- MgCu2 in #194, Ag substituting for Mg, on 1 of 12 sublattice sites: r²SCAN electronic density of states near the Fermi level (within about 0.4 eV) 0.357 states/eV per atom